Simulation summary

[r2SCAN+rVV10] adsorbate-free Cu (100) facet, C atom (in C6H18N3Sn; bonded to 3 H and N; one of 6 alike) of reacted Sn(NMe2)4 (split into C6H18N3Sn (on Cu) and C2H6N (on Cu)), adsorbed at an areal density of 0.99/nm² (remark: other products may be lower): min. C-H bond distance = 1.09 Å, distance from C to its farthest bonded H neighbor = 1.11 Å, internuclear distance of the carbon-nitrogen bond = 1.45 Å, vertical distance above the highest heavy atom of the adsorbate-free surface = 3.8 Å
[r2SCAN+rVV10] H-covered Ru(0001) (θ = 1 ML, fcc sites), C atom (in a molecule with no bond to the surface; bonded to 3 H and N; one of 2 alike) of intact adsorbed SiMe3(NMe2), adsorbed at an areal density of 0.99/nm²: min. C-H bond distance = 1.09 Å, distance from C to its farthest bonded H neighbor = 1.10 Å, internuclear distance of the carbon-nitrogen bond = 1.45 Å, vertical distance above the highest heavy atom of the adsorbate-free surface = 3.7 Å
[r2SCAN+rVV10] a-Si₃N₄ with 4.3 NH₂ sites and 4.3 NH sites per nm² of surface, C atom (in a molecule with no bond to the surface; bonded to 2 H and 2 C; 2.4 Å above the adsorbate-free surface's top heavy atom) of intact adsorbed Ru(EtCp)2, adsorbed at an areal density of 0.86/nm² (remark: one small patch, and a learned potential made the glass; the surface is metastable, as it has a lower form): min. C-H bond distance = 1.09 Å, distance from C to its farthest bonded H neighbor = 1.10 Å, d_min(C–C) = 1.50 Å, longest C–C bond length = 1.52 Å
[r2SCAN+rVV10] Ge(100)-(2×1) with every dimer capped by one OH and one H, the OH groups aligned on one side of the row, C atom (in C8H25HfN4; bonded to 3 H and N; C-N 1.48 Å; one of 4 alike) of reacted Hf(NMe2)4 (turned into C8H26HfN4O (with H2O from the slab, on Ge and O)), adsorbed at an areal density of 0.78/nm² (remark: other products may be lower): min. C-H bond distance = 1.09 Å, distance from C to its farthest bonded H neighbor = 1.10 Å, vertical distance above the highest heavy atom of the adsorbate-free surface = 1.0 Å
[r2SCAN+rVV10] am-HfO₂ with a surface OH concentration of 6.7 per nm², C atom (bonded to 2 H, N and C) of intact adsorbed HNEtMe, adsorbed at an areal density of 0.84/nm² (remark: one small patch, and a learned potential made the glass): min. C-H bond distance = 1.09 Å, distance from C to its farthest bonded H neighbor = 1.10 Å, internuclear distance of the carbon-nitrogen bond = 1.48 Å, C–C bond length = 1.51 Å, vertical distance above the highest heavy atom of the adsorbate-free surface = -0.3 Å
[r2SCAN+rVV10] adsorbate-free Mo (110) facet, C atom (in C4H11NSi; bonded to 2 H, N and C, and to Mo of the surface) of reacted SiH3(NEt2) (split into C4H11NSi (on Mo) and 2 × H (on Mo)), adsorbed at an areal density of 0.89/nm² (remark: other products may be lower): min. C-H bond distance = 1.10 Å, distance from C to its farthest bonded H neighbor = 1.12 Å, internuclear distance of the carbon-nitrogen bond = 1.47 Å, C–C bond length = 1.54 Å, C–Mo(surf) bond length = 2.58 Å, vertical distance above the highest heavy atom of the adsorbate-free surface = 2.5 Å
[r2SCAN+rVV10] am-Al₂O₃ with a surface OH concentration of 7.2 per nm², C atom (in a molecule with no bond to the surface; bonded to 2 H and 2 C; one of 2 alike) of intact adsorbed (benzene)(1,3-cyclohexadiene)ruthenium, adsorbed at an areal density of 0.90/nm² (remark: one small patch, and a learned potential made the glass; the surface is metastable, as it has a lower form): min. C-H bond distance = 1.09 Å, distance from C to its farthest bonded H neighbor = 1.10 Å, d_min(C–C) = 1.52 Å, longest C–C bond length = 1.53 Å, vertical distance above the highest heavy atom of the adsorbate-free surface = 2.4 Å
[r2SCAN+rVV10] (2×1)-reconstructed Si(100) surface with each dimer atom capped by one F, C atom (in C8H24N4Ta; bonded to 3 H and N; one of 8 alike) of reacted Ta(NMe2)5 (split into C8H24FN4Ta (with F from the slab, with no bond to the surface) and C2H6N (on Si)), adsorbed at an areal density of 0.85/nm² (remark: other products may be lower): min. C-H bond distance = 1.09 Å, distance from C to its farthest bonded H neighbor = 1.10 Å, internuclear distance of the carbon-nitrogen bond = 1.45 Å, vertical distance above the highest heavy atom of the adsorbate-free surface = 4.3 Å